Sc2Ge2S5 (space group P-3m1); vdW-DF-C09; mean atomic volume 20.5 Å3/atom
Ca2Cd6SiGe (space group P4mm), -1.6% [001] uniaxial strain; GGA-PBEsol; mean atomic volume 22.9 Å3/atom
Co9Zn7Sb2As6 (space group Fm-3m); GGA-PBE; mean atomic volume 15.2 Å3/atom
AlFeCo2 (space group P4/mmm); PET-OMat-S (machine-learned potential); mean atomic volume 11.5 Å3/atom